With DFT (PBEsol), we obtain for Hf2TiC3 (P-3m1) (+1.5% biaxial strain in the (0001) plane) a density of states within about 0.2 eV of the Fermi level of 0.154 states/eV per atom.
With DFT (r2SCAN), we obtain for IrNiCu (Fmm2) a density of states within about 0.2 eV of the Fermi level of 0.994 states/eV per atom, a mean Fermi velocity of 3.443 10⁵ m/s, a spin polarisation near the Fermi level of -51.98 % and a largest spin moment on one atom of 0.829 μB.
Calculations on cubic LiTiPt$_2$ (Fm-3m) with SCAN yield a density of states within about 0.2 eV of the Fermi level of 0.559 states/eV per atom and a mean Fermi velocity of 5.713 10⁵ m/s.
Calculations on L10 TiGa (P4/mmm) (+2.4% biaxial strain in the (001) plane, other dimensions held) with DFT (PBEsol) yield a density of states within about 0.2 eV of the Fermi level of 0.737 states/eV per atom, a mean Fermi velocity of 4.103 10⁵ m/s, an energy relative to the unstrained cell of 14.22 meV/atom and a mean in-plane stress, positive in tension of 6.288 GPa.
With DFT (r2SCAN), we obtain for orthorhombic Cr$_2$WMoN$_4$ (Pmm2) (biaxially strained by -0.75% in the (001) plane) a density of states within about 0.2 eV of the Fermi level of 0.439 states/eV per atom, a spin polarisation near the Fermi level of 66.59 % and a largest spin moment on one atom of 2.190 μB.
With DFT (PBE), we obtain for tetragonal NiGeSe$_2$ (P4mm) (lattice fixed to that of PbGeSe$_2$) a density of states within about 0.2 eV of the Fermi level of 0.947 states/eV per atom, a mean Fermi velocity of 2.686 10⁵ m/s, a spin polarisation near the Fermi level of -56.48 % and a largest spin moment on one atom of 0.835 μB.
Calculations on hexagonal VMo$_2$CrN$_4$ (P-6m2) (+5.4% [11-20]/[0001] shear strain) with rSCAN yield a density of states within about 0.2 eV of the Fermi level of 0.451 states/eV per atom.
Calculations on platinum (Pt) with WC yield a density of states within about 0.2 eV of the Fermi level of 1.791 states/eV per atom and a mean Fermi velocity of 4.347 10⁵ m/s.
With DFT (LDA), we obtain for rhombohedral Ni$_3$Au (R-3m) a density of states within about 0.2 eV of the Fermi level of 1.576 states/eV per atom, a mean Fermi velocity of 2.225 10⁵ m/s, a spin polarisation near the Fermi level of -75.56 % and a largest spin moment on one atom of 0.647 μB.
Calculations on TaMoC2 (P4/mmm) (+2% uniaxial strain along [110]) with r²SCAN+D3(BJ) yield a density of states within about 0.2 eV of the Fermi level of 0.448 states/eV per atom, an energy relative to the unstrained cell of 8.285 meV/atom and a uniaxial stress, positive in tension of 12.31 GPa.
Calculations on hexagonal zinc telluride (ZnTe) (P6$_3$/mmc) with DFT (LDA) yield a density of states within about 0.2 eV of the Fermi level of 0.274 states/eV per atom and a mean Fermi velocity of 5.919 10⁵ m/s.
Calculations on Mo3Ir (Pmm2) (on the lattice of Ru3Ir) with LAK yield a density of states within about 0.2 eV of the Fermi level of 0.913 states/eV per atom.
With LDA+SOC, we obtain for 1T-palladium ditelluride a density of states within about 0.2 eV of the Fermi level of 0.500 states/eV per atom.
Calculations on orthorhombic CoNiGeSi (Pmc2$_1$) (biaxially strained by -2.25% in the (100) plane) with DFT (r2SCAN) yield a density of states within about 0.2 eV of the Fermi level of 0.217 states/eV per atom, an energy relative to the unstrained cell of 5.928 meV/atom and a mean in-plane stress, positive in tension of -4.039 GPa.
With DFT (LDA), we obtain for Ga2SeTe2 (R-3m) a density of states within about 0.2 eV of the Fermi level of 0.397 states/eV per atom.
With GFN1-xTB (tight binding), we obtain for rhombohedral Si$_5$CGe$_4$ (R3m) (+1% [0001] uniaxial strain) a density of states within about 0.2 eV of the Fermi level of 0.068 states/eV per atom, an energy relative to the unstrained cell of 0.965 meV/atom and a uniaxial stress, positive in tension of 1.462 GPa.
With revTPSS, we obtain for rhombohedral CaFe$_2$HfO$_6$ (R32) a density of states within about 0.2 eV of the Fermi level of 0.417 states/eV per atom, a spin polarisation near the Fermi level of -70.53 % and a largest spin moment on one atom of 2.610 μB.
With DFT (LDA), we obtain for tetragonal Cu$_2$CdPbS$_4$ (P4mm) a density of states within about 0.2 eV of the Fermi level of 0.460 states/eV per atom.
With LAK, we obtain for full-Heusler TiNi$_2$In (biaxially strained by +1.5% in the (001) plane) a density of states within about 0.2 eV of the Fermi level of 0.816 states/eV per atom and a mean Fermi velocity of 2.899 10⁵ m/s.
With WC, we obtain for trigonal PbAl$_2$TiO$_6$ (P-3m1) a density of states within about 0.2 eV of the Fermi level of 0.408 states/eV per atom and a largest spin moment on one atom of 0.000 μB.
In the lab, unstrained Fe (bcc, Im-3m) shows an ordered moment of 2.2 μB (for Fe, 0 K, neutron diffraction). Calculations on bcc Fe (Im-3m) (-1% biaxial strain in the (001) plane) with DFT (PBE) yield a density of states within about 0.2 eV of the Fermi level of 0.966 states/eV per atom, a mean Fermi velocity of 3.990 10⁵ m/s, a spin polarisation near the Fermi level of 45.84 %, a largest spin moment on one atom of 2.166 μB, an energy relative to the unstrained cell of 1.954 meV/atom and a mean in-plane stress, positive in tension of -2.594 GPa.
Calculations on trigonal RuWCrN$_3$ (P3m1) with WC yield a density of states within about 0.2 eV of the Fermi level of 0.570 states/eV per atom.
Calculations on a sheet of ZrSnSe$_2$Te$_2$ (+4.8% uniaxial strain along the shortest lattice vector, other dimensions fixed) with DFT (PBE) (remark: doubtful) yield a density of states within about 0.2 eV of the Fermi level of 0.339 states/eV per atom.
Calculations on hexagonal MnZnO$_2$ (P-6m2) with DFT (PBEsol) (remark: not the ground state) yield a density of states within about 0.2 eV of the Fermi level of 0.164 states/eV per atom, a mean Fermi velocity of 3.325 10⁵ m/s, a spin polarisation near the Fermi level of 80.62 % and a largest spin moment on one atom of 4.372 μB.
With DFT (PBE), we obtain for monoclinic BiVTe$_4$ (P2/m) (biaxially strained by -2.4% in the (001) plane) a density of states within about 0.2 eV of the Fermi level of 0.529 states/eV per atom, a spin polarisation near the Fermi level of 34.91 % and a largest spin moment on one atom of 1.091 μB.
With DFT (PBE), we obtain for cubic molybdenum (Mo) (Fm-3m) (remark: doubtful) a density of states within about 0.2 eV of the Fermi level of 1.290 states/eV per atom.
Calculations on Co2MnTi (Fm-3m) (on the lattice of Co2MnGa) with LDA (VWN) yield a density of states within about 0.2 eV of the Fermi level of 0.533 states/eV per atom, a mean Fermi velocity of 2.659 10⁵ m/s, a spin polarisation near the Fermi level of 25.76 % and a largest spin moment on one atom of 2.828 μB.
With WC, we obtain for MnCoPdNi (Pmm2) (-3% biaxial strain in the (001) plane, other dimensions held) a density of states within about 0.2 eV of the Fermi level of 0.899 states/eV per atom, a mean Fermi velocity of 2.496 10⁵ m/s, a spin polarisation near the Fermi level of -32.60 % and a largest spin moment on one atom of 3.215 μB.
Calculations on tetragonal MnCo$_7$ (P4/mmm) (ε = +4.5% along [100], all other strain components zero) with DFT (PBEsol) yield a density of states within about 0.2 eV of the Fermi level of 1.512 states/eV per atom, a spin polarisation near the Fermi level of -29.28 % and a uniaxial stress, positive in tension of 8.985 GPa.
With rev-vdW-DF2, we obtain for Fe2P-type dipalladium silicide (P = 7.5 GPa) a density of states within about 0.2 eV of the Fermi level of 0.222 states/eV per atom.
Calculations on PbSi4C4Sn (P3m1) (+2.4% biaxial strain in the (0001) plane, other dimensions held) with rev-vdW-DF2 yield a density of states within about 0.2 eV of the Fermi level of 0.188 states/eV per atom, an energy relative to the unstrained cell of 17.03 meV/atom and a mean in-plane stress, positive in tension of 7.281 GPa.
Calculations on Cd5Al3 (Amm2) (-1% biaxial strain in the (001) plane) with DFT (PBEsol) yield a density of states within about 0.2 eV of the Fermi level of 0.355 states/eV per atom, an energy relative to the unstrained cell of 1.849 meV/atom and a mean in-plane stress, positive in tension of -1.232 GPa.